Computed values

- IrPt3 (Pm-3m): AM05 formation energy 0.08 eV per atom
- Zn2Sb2O7 (C2/m): r²SCAN-L formation energy -1.39 eV per atom